CaAuZnP2 in No. 156, wavelength: 633, thickness: 10 by DFT-PBEsol -> least plasma energy over polarisations 2.63 eV, reflectance at 633 nm 30 %, plasmonic quality −ε1/ε2 at 633 nm 0.00, lightness L* 64, redness a* -2, yellowness b* -3
Nowotny–Juza LiCdP by DFT-HSE06 -> computed band gap 1.4 eV; vs experimental value: band gap = 1.3 eV (half-Heusler)
NiGa2 in No. 225, wavelength: 800, thickness: 10 by PBE, for the best-conducting or the mean polarisation -> energy of the lowest plasmon for the best-conducting or the mean polarisation 14.26 eV
Na5YO4 in No. 71 by DFT-r2SCAN -> lattice thermal conductivity in its best direction at 300 K by the Boltzmann equation in r2SCAN 7.01 W/(m K), free path beyond which half of the heat is carried at 300 K by the Boltzmann equation in r2SCAN 20.8 nm, mean lattice thermal conductivity with one isotope of each element at 300 K by the Boltzmann equation in r2SCAN 4.64 W/(m K), share of the heat-carrying phonons' scattering that is by four-phonon collisions at 300 K by the Boltzmann equation in r2SCAN 8 %
Li8Ca3MgF16 in No. 25 by DFT-r2SCAN -> volume 10 Å³/atom
CaAgVO4 in No. 63 by r2SCAN, averaged at 300 K -> mean hole mass 1.87 mₑ
TiNF in No. 129 by DFT-r2SCAN -> electronic permittivity 7.94
InSeBr in No. 160 by DFT-HSE06 -> volume 32 Å³/atom
TaNbSe2Cl2 in No. 156 by r2SCAN+D4 -> energy above competing phases 37 meV/atom
CaNiIn4 in Cmcm by DFT-r2SCAN -> phonon-limited resistivity at 300 K 14 μΩ cm
Mg2OF2 in P-3m1 by DFT-r2SCAN -> net moment 0.0 μB/atom
KSm2Hg2Tl in No. 123 by DFT-r2SCAN -> energy of formation -0.4 eV/atom